Calculated properties

the hexagonal zinc oxide (11-20)/hexagonal indium nitride (10-10) interface was studied in r2SCAN+rVV10 with HSE06 band edges, where its valence band discontinuity ΔEv (positive if higher in ZnO) equals -0.95 eV and its conduction band discontinuity ΔEc (positive if higher in ZnO) equals 0.89 eV. In experiments on the interface of InN with ZnO, the valence band offset is 0.82 eV (in size, (0001) face, photoemission) and the conduction band offset is 1.85 eV (in size, (0001) face, photoemission). Within r2SCAN+rVV10 with HSE06 band edges, P63cm YInO3(11-20) on P-3m1 PtS2(0001) is found to have a valence band discontinuity ΔEv (positive if higher in YInO3) of -0.60 eV and a conduction band discontinuity ΔEc (positive if higher in YInO3) of 1.78 eV. the orthorhombic gold(III) oxide (110)/tetragonal BaCu2O2(001) interface was studied in r2SCAN+rVV10 with HSE06 band edges, where its valence band discontinuity ΔEv (positive if higher in Au2O3) equals -0.38 eV and its conduction band discontinuity ΔEc (positive if higher in Au2O3) equals -0.46 eV. Within r2SCAN+rVV10 with HSE06 band edges, P63/mmc MoSe2(0001) on R-3m CuGaO2(11-20) is found to have a valence band discontinuity ΔEv (positive if higher in MoSe2) of -0.03 eV and a conduction band discontinuity ΔEc (positive if higher in MoSe2) of -1.07 eV. the orthorhombic cesium peroxide (010)/orthorhombic germanium monosulfide (100) interface was studied in r2SCAN+rVV10 with HSE06 band edges, where its valence band discontinuity ΔEv (positive if higher in CsO) equals -0.21 eV and its conduction band discontinuity ΔEc (positive if higher in CsO) equals 1.32 eV. Within r2SCAN+rVV10 with HSE06 band edges, the cubic copper(I) iodide (110)/cubic magnesium ditelluride (110) interface is found to have a valence band discontinuity ΔEv (positive if higher in CuI) of 0.33 eV and a conduction band discontinuity ΔEc (positive if higher in CuI) of 1.14 eV. the tetragonal calcium hydride chloride (001)/monoclinic strontium dialuminate (110) interface was studied in r2SCAN+rVV10 with HSE06 band edges, where its valence band discontinuity ΔEv (positive if higher in CaHCl) equals 0.62 eV and its conduction band discontinuity ΔEc (positive if higher in CaHCl) equals -0.05 eV. Within r2SCAN+rVV10 with HSE06 band edges, the hexagonal thallium indium disulfide (0001)/orthorhombic Ba2ZnAs2(110) interface is found to have a valence band discontinuity ΔEv (positive if higher in TlInS2) of -0.69 eV and a conduction band discontinuity ΔEc (positive if higher in TlInS2) of -1.03 eV. Within r2SCAN+rVV10 with HSE06 band edges, the trigonal InSiTe3(0001)/rhombohedral NaHoS2(0001) interface (remark: 4f levels left out) is found to have a valence band discontinuity ΔEv (positive if higher in InSiTe3) of -0.51 eV and a conduction band discontinuity ΔEc (positive if higher in InSiTe3) of -2.75 eV. the hexagonal cadmium sulfide (11-20)/orthorhombic Ag2GeS3(100) interface was studied in r2SCAN+rVV10 with HSE06 band edges, where its valence band discontinuity ΔEv (positive if higher in CdS) equals -0.07 eV and its conduction band discontinuity ΔEc (positive if higher in CdS) equals 0.51 eV. Within r2SCAN+rVV10 with HSE06 band edges, Cm B4C(010) on I-42d CuPN2(101) is found to have a valence band discontinuity ΔEv (positive if higher in B4C) of -0.10 eV and a conduction band discontinuity ΔEc (positive if higher in B4C) of 0.39 eV. Within r2SCAN+rVV10 with HSE06 band edges, the orthorhombic tin sesquisulfide (001)/trigonal CaMg2As2(0001) interface is found to have a valence band discontinuity ΔEv (positive if higher in Sn2S3) of -0.79 eV and a conduction band discontinuity ΔEc (positive if higher in Sn2S3) of -1.40 eV. Within r2SCAN+rVV10 with HSE06 band edges, the tetragonal tellurium dioxide (110)/trigonal hafnium diselenide (0001) interface is found to have a valence band discontinuity ΔEv (positive if higher in TeO2) of -0.34 eV and a conduction band discontinuity ΔEc (positive if higher in TeO2) of 2.79 eV. F-43m AlSb(110) on Pca21 ZrO2(110) was studied in r2SCAN+rVV10 with HSE06 band edges, where its valence band discontinuity ΔEv (positive if higher in AlSb) equals 4.15 eV and its conduction band discontinuity ΔEc (positive if higher in AlSb) equals 0.20 eV. Cmc21 Gd3GaO6(110) on R-3c TeO3(01-12) was studied in r2SCAN+rVV10 with HSE06 band edges (remark: 4f levels left out), where its valence band discontinuity ΔEv (positive if higher in Gd3GaO6) equals 1.96 eV and its conduction band discontinuity ΔEc (positive if higher in Gd3GaO6) equals 4.13 eV. the cubic zinc sulfide (110)/tetragonal silver aluminum sulfide (110) interface was studied in HSE06 (remark: this method missed its lab check), where its valence band discontinuity ΔEv (positive if higher in ZnS) equals -0.53 eV and its conduction band discontinuity ΔEc (positive if higher in ZnS) equals -0.31 eV. P31c Ge3N4(10-10) on I-42d CuAlTe2(110) was studied in r2SCAN+rVV10 with HSE06 band edges, where its valence band discontinuity ΔEv (positive if higher in Ge3N4) equals -1.52 eV and its conduction band discontinuity ΔEc (positive if higher in Ge3N4) equals 0.19 eV. the rhombohedral RbLaSe2(10-11)/monoclinic protactinium oxytribromide (001) interface was studied in r2SCAN+rVV10 with HSE06 band edges, where its valence band discontinuity ΔEv (positive if higher in RbLaSe2) equals 1.87 eV and its conduction band discontinuity ΔEc (positive if higher in RbLaSe2) equals 1.94 eV. Pnma TlAgTe(100) on F-43m ZnS(100) was studied in r2SCAN+rVV10 with HSE06 band edges, where its valence band discontinuity ΔEv (positive if higher in TlAgTe) equals 1.35 eV and its conduction band discontinuity ΔEc (positive if higher in TlAgTe) equals -1.18 eV. the high-temperature barium metasilicate (001)/orthorhombic InGaN2(110) [wurtzite (10-10)] interface was studied in r2SCAN+rVV10 with HSE06 band edges, where its valence band discontinuity ΔEv (positive if higher in BaSiO3) equals -2.17 eV and its conduction band discontinuity ΔEc (positive if higher in BaSiO3) equals 2.69 eV. Within r2SCAN+rVV10 with HSE06 band edges, the monoclinic barium bismuthate (20-1)/trigonal platinum disulfide (0001) interface is found to have a valence band discontinuity ΔEv (positive if higher in BaBiO3) of 0.61 eV and a conduction band discontinuity ΔEc (positive if higher in BaBiO3) of 0.00 eV. Within HSE06, the tetragonal silver indium sulfide (101)/tetragonal copper gallium diselenide (101) interface, fit 2 (remark: not checked against measurements) is found to have a valence band discontinuity ΔEv (positive if higher in AgInS2) of -0.71 eV and a conduction band discontinuity ΔEc (positive if higher in AgInS2) of -0.63 eV. Within r2SCAN+rVV10 with HSE06 band edges, the orthorhombic Rb2PtS2(001)/orthorhombic rhodium(III) oxide (100) interface is found to have a valence band discontinuity ΔEv (positive if higher in Rb2PtS2) of -0.82 eV and a conduction band discontinuity ΔEc (positive if higher in Rb2PtS2) of -0.97 eV. I-42d AgInS2(103) on I-42d CuInSe2(103), fit 3 was studied in HSE06 (remark: not checked against measurements), where its valence band discontinuity ΔEv (positive if higher in AgInS2) equals -0.63 eV and its conduction band discontinuity ΔEc (positive if higher in AgInS2) equals 0.09 eV. Within r2SCAN+rVV10 with HSE06 band edges, the cubic lithium selenide (110)/cubic perovskite strontium manganite (110) interface is found to have a valence band discontinuity ΔEv (positive if higher in Li2Se) of 0.90 eV and a conduction band discontinuity ΔEc (positive if higher in Li2Se) of 2.63 eV. Within r2SCAN+rVV10 with HSE06 band edges, the cubic indium phosphide (110)/cubic gallium arsenide (110) interface is found to have a valence band discontinuity ΔEv (positive if higher in InP) of -0.38 eV. the trigonal zirconium disulfide (0001)/trigonal selenium(10-10) interface was studied in r2SCAN+rVV10 with HSE06 band edges, where its valence band discontinuity ΔEv (positive if higher in ZrS2) equals -1.35 eV and its conduction band discontinuity ΔEc (positive if higher in ZrS2) equals -1.25 eV. Within r2SCAN+rVV10, the tetragonal zinc silicon arsenide (110)/cubic aluminum phosphide (110) interface (remark: not checked against measurements) is found to have a valence band discontinuity ΔEv (positive if higher in ZnSiAs2) of 0.94 eV and a conduction band discontinuity ΔEc (positive if higher in ZnSiAs2) of 0.38 eV. I-42d AgGaS2(101) on I-42d AgAlS2(101) was studied in HSE06 (remark: not checked against measurements), where its valence band discontinuity ΔEv (positive if higher in AgGaS2) equals 0.30 eV and its conduction band discontinuity ΔEc (positive if higher in AgGaS2) equals -0.61 eV. the monoclinic CaGa4O7(100)/tetragonal zinc fluoride (101) interface was studied in r2SCAN+rVV10 with HSE06 band edges, where its valence band discontinuity ΔEv (positive if higher in CaGa4O7) equals 1.78 eV and its conduction band discontinuity ΔEc (positive if higher in CaGa4O7) equals 0.11 eV. F-43m CdTe(110) on I-42d CuAlS2(110) was studied in r2SCAN+rVV10 with HSE06 band edges, where its valence band discontinuity ΔEv (positive if higher in CdTe) equals 0.58 eV and its conduction band discontinuity ΔEc (positive if higher in CdTe) equals -1.26 eV. Pnma Sb2Se3(100) on P-4m2 AlInAs2(100) [zincblende (110)] was studied in r2SCAN+rVV10 with HSE06 band edges, where its valence band discontinuity ΔEv (positive if higher in Sb2Se3) equals -0.80 eV and its conduction band discontinuity ΔEc (positive if higher in Sb2Se3) equals -0.86 eV.